Task: estimate the DFT-r2SCAN result for Ba7SrCu7CoO24 (R3m).
Answer: volume 12.2 Å³ per atom

Q: What does DFT-r2SCAN give for the Rh-Pt-Ga compound RhPt₆Ga (Fmmm)?
A: The volume is 15.0 Å³ per atom.

Task: estimate the r²SCAN+rVV10 result for Cs₂LiCmI₆ (Fm3̄m).
Answer: volume 42.6 Å³ per atom

Q: What does r²SCAN+rVV10 give for Cm₂Cl₃ (C2/m)?
A: The volume is 27.0 Å³ per atom.